r2SCAN with spin–orbit coupling predicts that PbLiSbS₃ (P2₁/m, No. 11) has a spin splitting of the valence band of 0.00 meV, a linear spin-splitting coefficient for holes of 0.00 eV Å, a spin splitting Δ_CB of 0.00 meV and a conduction-band spin-splitting coefficient α of 0.00 eV Å.
r2SCAN predicts that SrRhAsO6 (P312) has an electron DOS effective mass of 12 m₀, an effective conduction band density of states (300 K) of 1.1e+21 per cm³, an E(next same-spin CB) − E(lowest CB) of 0.10 eV, a hole mass of 2.0 m₀, a hole density-of-states effective mass of 3.6 m₀ and an effective DOS N_v (T = 300 K) of 1.7e+20 per cm³.